Calculated properties

tetragonal MgHf$_{2}$Ir$_{3}$ (P4/mmm) | r2SCAN+SOC (remark: doubtful: it includes the strain energy of another functional's geometry) | E$_{f}$: -0.9 eV/atom
orthorhombic Y$_{2}$Au$_{3}$Zn$_{4}$Al (C222), $\mathrm{Cd_{Au}}$ (8-fold site), substitution level 1/9 | DFT-PBEsol | density of states within about 0.4 eV of the Fermi energy: 0.456 states/eV per atom
monoclinic Ca$_{2}$MgRuO$_{6}$ (C2/m) | DFT (r2SCAN) | density of states within about 0.4 eV of the Fermi energy: 0.288 states/eV per atom | degree of spin polarisation around E$_{F}$: 98.48 % | largest local magnetic moment (spin contribution): 1.225 μ_B
tetragonal Ir$_{2}$CoPt (P4mm), (110) surface, 5.7 Å thick film | vdW-DF-C09 (remark: doubtful) | net magnetization: 0.3 μ_B/atom
tetragonal Ni$_{4}$Cu$_{3}$ (I4/mmm), (100) surface, 4.9 Å thick film | DFT (r2SCAN) | density of states within about 0.2 eV of the Fermi energy: 0.677 states/eV per atom | degree of spin polarisation around E$_{F}$: -52.43 % | largest local magnetic moment (spin contribution): 0.876 μ_B
orthorhombic RaMg$_{2}$S$_{3}$ (Immm) | r2SCAN+D4 | electron effective mass m*: 0.44 mₑ
trigonal Zr$_{6}$FeSb$_{2}$ (P31m), $\mathrm{Ta_{Zr}}$ (14-fold site), substitution level 1/18 | DFT (r2SCAN) | substitution energy E$_{sub}$: 0.4 eV
monoclinic FrHClBr (Pm) | DFT (r2SCAN) | calculated max. energy gap near E$_{F}$: 4.970 eV | calculated gap between the highest occupied and lowest unoccupied levels: 4.970 eV
rhombohedral Ti$_{4}$MoC$_{5}$ (R$\bar{3}$m) | SevenNet-0 (machine-learned potential) | E$_{f}$: -0.8 eV/atom
monoclinic AlVO$_{4}$ (aluminium vanadate) (C2/m), $\mathrm{Ge_{V}}$, substitution level 1/6 | DFT-PBEsol | cell spin magnetic moment: 1.001 μ_B | largest local magnetic moment (spin contribution): 0.451 μ_B
rhombohedral Fe$_{2}$Co$_{2}$Ge (R$\bar{3}$m), (0001) surface, 8.2 Å thick film | DFT-PBEsol | work function: 4.2 eV
tetragonal LaRuGe (P4/nmm), neutral $\mathrm{H_{i}}$, relative to the pure elements, supercell of 24 atoms | DFT (LDA) (remark: doubtful: it includes the strain energy of another functional's geometry) | energy of formation: -0.8 eV
CaLaAlS4 (P21/m) | DFT-PBEsol | volume per atom: 23 Å³ per atom
wurtzite BeO (P63mc), Sb substituting for Be, 1 in 24 | DFT (LDA) | cell spin magnetic moment: 1 μ_B | largest local magnetic moment (spin contribution): 0.266 μ_B
monoclinic Hf$_{2}$ZrTiSe$_{8}$ (C2/m) | rVV10 (remark: doubtful: the gap is so narrow that the bands may be crossed or inverted) | calculated band gap: 0.0 eV
rhombohedral GaAl$_{5}$PAs$_{5}$ (R3), neutral $\mathrm{V_{As}}$ (site 2 of 3), 24-atom supercell | DFT (r2SCAN) | average outward breathing displacement of the defect's nearest neighbours: -0.228 angstrom | maximum atomic displacement in the host lattice: 0.547 angstrom
wurtzstannite Cu$_{2}$HgGeS$_{4}$ | hybrid DFT (HSE06) | calculated max. energy gap near E$_{F}$: 1.228 eV | calculated gap between the highest occupied and lowest unoccupied levels: 1.228 eV; vs experimental value: band gap = 1.6 eV (high-temperature orthorhombic)
tetragonal Ag$_{4}$TeO$_{5}$ (I4/m), (001) surface, 3.9 Å thick film | HISS | calculated E$_{g}$^dir: 2.375 eV
rhombohedral Nb$_{2}$CrFe$_{3}$ (R$\bar{3}$m), neutral $\mathrm{V_{Fe}}$, 24-atom supercell | DFT (r2SCAN) (remark: doubtful) | density of states within about 0.4 eV of the Fermi energy: 1.008 states/eV per atom | degree of spin polarisation around E$_{F}$: 4.42 % | cell spin magnetic moment: 15.83 μ_B | largest local magnetic moment (spin contribution): 2.162 μ_B
triclinic ScPd$_{4}$Au$_{5}$ (P$\bar{1}$) | MACE-MPA-0 (machine-learned potential) | G$_{H}$: 42.95 GPa | E$_{Hill}$: 117.0 GPa | Hill-averaged Poisson ratio: 0.363 | longitudinal wave speed c$_{L}$ in a polycrystal: 3.749 km/s | isotropic aggregate V$_{S}$: 1.740 km/s | Θ$_{D}$ (elastic): 226.7 K
tetragonal Y$_{5}$Au$_{2}$Sb (I4/mcm), neutral $\mathrm{V_{Sb}}$, 32-atom supercell | r2SCAN+D3(BJ) | density of states within about 0.4 eV of the Fermi energy: 0.791 states/eV per atom
cubic HfTa (Pm$\bar{3}$m) | DFT (r2SCAN) | mass density: 15.04 g/cm3 | mean nearest-neighbour distance: 2.954 angstrom | average distance from Ta to its 8 nearest neighbors: 2.954 angstrom | average distance from Hf to its 8 nearest neighbors: 2.954 angstrom
orthorhombic Y$_{3}$AsS$_{2}$ (Immm) | r2SCAN+rVV10 | volume per atom: 22 Å³ per atom
Ba4GaTaO8 (Cmmm) | MACE-MPA-0 (machine-learned potential) | G$_{H}$: 45.76 GPa | E$_{Hill}$: 118.2 GPa | Hill-averaged Poisson ratio: 0.291